Calculated properties

| compound | space group | case | theory | interatomic separation r(Cu-O) for the 3 O atoms closest to Cu [angstrom] | d(Cu–In) to the closest In atom [angstrom] | Cu–O distance (4th to 6th nearest O atoms) [angstrom] | Cu–In distance (2nd to 4th nearest In atoms) [angstrom] |
|---|---|---|---|---|---|---|---|
| bixbyite In2O3 | Ia-3 | interstitial Cu, charge +1 | PBEsol | 2.15 | 2.45 | 2.47 | 2.61 |